When CoBa2I6 (C2/m) is calculated with rVV10 (remark: without LO-TO splitting), the maximum zone-center phonon frequency (no LO-TO splitting) is 207 cm⁻¹. We ran rev-vdW-DF2 on AlB2-type ZrB2 ([11-20], [1-100] shear strain component = +6.75%) and found that its computed E_gap is 0.00 eV. When Au4Nb (I4/m) is calculated with PET-OMat-S (machine-learned potential), the isotropic shear modulus μ (Hill approximation) is 32.13 GPa, the polycrystalline Young's modulus (Hill) is 89.90 GPa, the C11 is 176.0 GPa, the C12 is 128.3 GPa, the C13 is 137.5 GPa and the C33 is 174.8 GPa. We ran DFT-HSE06 on ordered Cd0.5Hg0.5S (P-4m2) (at p = 4 GPa) and found that its computed direct gap Eg,dir is 1.256 eV.